{"compound": "NiCuC4N4", "system": "neutral carbon-on-nitrogen antisite (C_N) in a sheet, 20 atoms/cell", "method": "DFT-PBEsol", "total spin magnetic moment of the cell [μ_B]": 1, "largest atomic spin magnetic moment [μ_B]": 0.621}
{"compound": "silver bismuth telluride (Ag5BiTe6)", "space_group": "C2/m", "system": "neutral tellurium-on-silver antisite (Te_Ag) (site 1 of 3), 36-site supercell, all Δμ = 0 relative to the elemental phases", "method": "DFT-HSE06", "remark": "doubtful: it includes the strain energy of another functional's geometry", "defect formation energy [eV]": 0.13}
{"compound": "Hf3Ti2Pt3", "space_group": "P63/mcm", "system": "neutral Ti vacancy, 32-atom cell", "method": "DFT-PBEsol", "density of states within about 0.4 eV of the Fermi energy [states/eV per atom]": 0.937}
{"compound": "Hf-Ti-Ga compound Hf2TiGa2", "space_group": "P4/mbm", "method": "DFT-PBEsol", "softest optical mode frequency at q = 0 (negative if unstable) [cm⁻¹]": 76.12}
{"compound": "SiTe2", "space_group": "C2/c", "system": "indium dopant on a silicon site (In_Si), site fraction 1/12", "method": "PET-MAD-S 1.6+D3(BJ) (machine-learned potential)", "ΔE_sub [eV]": -0.22}
{"compound": "tungsten oxide (WO3)", "space_group": "P-421m", "system": "gold dopant on a tungsten site (Au_W), site fraction 1/8", "method": "DFT-PBEsol", "remark": "doubtful: the moment doesn't fit the electron count, so bands are partly filled on this k-mesh", "computed maximum bandgap in the neighbourhood of the Fermi energy [eV]": 0.325, "computed HOMO-LUMO gap [eV]": 0.000, "observed": "undoped WO3 (γ, monoclinic I): band gap 2.6 eV (298 K)"}
{"compound": "vanadium iron antimonide (VFeSb)", "space_group": "P63/mmc", "system": "(11-20) facet, 4.3 Å thick film", "method": "MACE-MPA-0 (machine-learned potential)", "surface energy σ [J m⁻²]": 0.57}
{"compound": "tantalum molybdenum sulfide (TaMoS4)", "space_group": "R3m", "system": "iron dopant on a tantalum site (Fe_Ta), site fraction 1/4", "method": "HSE06+D3(BJ)", "density of states within about 0.4 eV of the Fermi energy [states/eV per atom]": 0.124}